Formula; Space group; Theory; Result
orthorhombic Ag₄ZnAl; Cmmm; r²SCAN; "EFG tensor eigenvalue Vzz for Al 0.11 ×10²¹ V/m²; Al quadrupolar asymmetry parameter ηQ 0.35; absolute value of eQV_zz/h at the aluminum nucleus 0.406 MHz; frequency of the uppermost Al NQR line 0.119 MHz"
hexagonal La₃AgSiS₇; P6₃; r²SCAN; "EFG tensor eigenvalue Vzz for Ag 16.2 ×10²¹ V/m²; Ag quadrupolar asymmetry parameter ηQ 0.00; EFG tensor eigenvalue Vzz for La -7.59 ×10²¹ V/m²; La quadrupolar asymmetry parameter ηQ 0.94; absolute value of eQV_zz/h at the lanthanum nucleus 37.8 MHz; frequency of the uppermost La NQR line 7.32 MHz"